LDA+U run on monoclinic RhCoTe₂Br₂ in Pm finished: energy of mixing ΔE_mix (reference states: CoTeBr and RhTeBr, both in space group R3m) = 8.280 meV atom⁻¹